Calculations on adsorbed Al(C2H5)Br2 on Al/Sc-terminated Al3Sc(111) with r²SCAN+rVV10//rev-vdW-DF2 (remark: the same calculation in rev-vdW-DF2 missed its lab check; some starts fell apart, so it may be short-lived) yield an adsorption energy (negative values indicate binding) of -2.11 eV and a formation energy taking Al(s), HBr(g), CH4(g) and H2(g) as the reference states of -2.78 eV. Calculations on SiF4 adsorbate on 4H-SiC(0001) with a complete Si–OH termination layer (molecular adsorption, coverage 1.02 nm⁻²) with r²SCAN+rVV10 (remark: not checked against measurements; an idealized termination) yield an E_ads (negative for stable adsorption) of -0.33 eV. With rev-vdW-DF2//r²SCAN+rVV10, we obtain for Ta(NtBu)(NEtMe)3 adsorbed on hydroxylated α-Al2O3(0001), with 15.3 bridging OH per nm² (molecular adsorption, coverage 0.73 nm⁻²) (remark: not checked against measurements) an E_ads (negative for stable adsorption) of -0.97 eV. With rev-vdW-DF2//r²SCAN+rVV10, we obtain for Si(nPr)Cl3 adsorbed on amorphous SiO2 with 4.1 Si-CH3 per nm² (molecular adsorption, coverage 0.69 nm⁻²) (remark: not checked against measurements; one small patch, and a learned potential made the glass) an E_ads (negative for stable adsorption) of -0.52 eV. With ωB97M-V//r²SCAN+rVV10, we obtain for amorphous Ta2O5 bearing 4.7 OH per nm², with adsorbed AlCl3 (molecular adsorption, coverage 0.79 nm⁻²) (remark: not checked against measurements; partly dissociated, with a bond stretched by over 18%; one small patch, and a learned potential made the glass; counts from the monomer, though the vapour can be largely dimers; the surface is metastable, as it has a lower form) an E_ads (negative for stable adsorption) of -2.67 eV. With rev-vdW-DF2//r²SCAN+rVV10, we obtain for atomic Cl adsorbed on β-Si3N4(10-10) with 4.5 NH2 and 4.5 NH per nm² (coverage of 0.76 nm⁻²) (remark: not checked against measurements) an E_ads (negative for stable adsorption) of -1.95 eV and an E_ads (vs. ½ Cl2) of -0.54 eV. With RPA@PBEsol//r²SCAN+rVV10, we obtain for EtSH adsorbed on hydroxylated monoclinic ZrO2(-111), with 4.5 bridging OH per nm² (molecular adsorption, coverage 0.75 nm⁻²) (remark: not checked against measurements; at best metastable, as a reacted form is lower in r2SCAN+rVV10) an E_ads (negative for stable adsorption) of -0.77 eV. Calculations on EtSH adsorbed on amorphous HfO2 with 6.7 OH per nm² (molecular adsorption, coverage 0.84 nm⁻²) with ωB97M-V//r²SCAN+rVV10 (remark: not checked against measurements; one small patch, and a learned potential made the glass) yield an E_ads (negative for stable adsorption) of -1.01 eV. Calculations on BF3/RuAl(110), clean surface (molecular adsorption, coverage 1.00 nm⁻²) with rev-vdW-DF2 (remark: the same calculation in r2SCAN+rVV10 missed its lab check) yield an E_ads (negative for stable adsorption) of -0.20 eV. Calculations on atomic O/Rh(111), clean surface (coverage of 1.01 nm⁻²) with r²SCAN+rVV10 (remark: this method missed its lab check) yield an E_ads (negative for stable adsorption) of -5.07 eV and an E_ads (vs. ½ O2) of -2.24 eV. With r²SCAN+rVV10//rev-vdW-DF2, we obtain for the BH2N(CH3)2/Mo(110) adsorption system (remark: the same calculation in rev-vdW-DF2 missed its lab check) an adsorption energy (negative values indicate binding) of -2.77 eV and a formation energy with BH3(g), NH3(g), CH4(g) and H2(g) as reference species of -2.29 eV. Calculations on N2 adsorbed on Ir(111) with r²SCAN+rVV10//rev-vdW-DF2 (remark: the same calculation in rev-vdW-DF2 missed its lab check) yield an adsorption energy (negative values indicate binding) of -0.77 eV and a formation energy with NH3(g) and H2(g) as reference states of 1.22 eV. With RPBE-D3//r²SCAN+rVV10, we obtain for GaMe3 adsorbed on Si(100)-(2×1), with one OH and one H on each dimer, and every OH on the same side of the row (molecular adsorption, coverage 0.85 nm⁻²) (remark: not checked against measurements) an E_ads (negative for stable adsorption) of -0.66 eV. With r²SCAN+rVV10, we obtain for SiH3(NiPr2) on the bare (010) surface of orthorhombic NiSi (Pnma, b the shortest lattice parameter) (molecular adsorption, coverage 0.89 nm⁻²) (remark: not checked against measurements; the thin slab distorts; the surface is metastable, as it has a lower form) an E_ads (negative for stable adsorption) of -1.79 eV. With HSE06-D3//r²SCAN+rVV10, we obtain for atomic Cl adsorbed on fluorinated bixbyite Y2O3(111), with 3.1 bridging F per nm² (coverage 0.52 per nm²) (remark: not checked against measurements; the program warned about an electronic state; a self-trapped state could be lower; the gap nearly closes, so it's sensitive to the cell and method) an E_ads (negative for stable adsorption) of -1.52 eV and an E_ads (vs. ½ Cl2) of -0.21 eV. Calculations on NH3 on clean tetragonal SrTiO3(001) with an outermost TiO2 layer (molecular adsorption, coverage 0.83 nm⁻²) with rev-vdW-DF2//r²SCAN+rVV10 (remark: the real surface's reconstruction is left out) yield an E_ads (negative for stable adsorption) of -1.11 eV.